Computed values

crystal, case, method, shortest adsorbate–surface O–Ir distance [Å]
"iPrOH adsorbed on Ir(111), with a quarter layer of O in fcc hollows (2×2)", 0.98 intact molecules per nm², rev-vdW-DF2, 2.20